r2SCAN+rVV10 run on hydroxylated monoclinic HfO2(-111), with 2.3 terminal OH and 2.3 bridging OH per nm², surface Hf atom (bonded to 6 O, and to N of the adsorbate; 1.7 Å below the adsorbate-free surface's top heavy atom; one of 2 alike) beside the adsorbed product of the step O-Hf(NMe2)3* → O-Hf(NMe2)(NMeCH2)* + HNMe2 (earlier: Hf(NMe2)4 binds at O-H and loses NMe2 as HNMe2), coverage 0.76 per nm² (remark: the product may have lower forms) finished: min. Hf-O bond distance = 2.08 Å, longest Hf–O bond length = 2.30 Å, Hf–N bond length to the adsorbate = 2.27 Å
r2SCAN+rVV10 run on SiO2(101) (α-cristobalite, single SiOH: 4.9 nm⁻²), Hf atom (in C6H15HfO3; bonded to 3 O, and to 2 O of the surface) of the adsorbed product of the step O-H* + Hf(OEt)4 → O-Hf(OEt)3* + EtOH, coverage 0.61 per nm² (remark: the product may have lower forms) finished: min. Hf-O bond distance = 1.90 Å, longest Hf–O bond length = 1.99 Å, d_min(Hf_ads–O_surf) = 1.97 Å, Hf-O bond length to surface (max) = 2.44 Å, height h above the top non-H atom of the adsorbate-free slab = 1.3 Å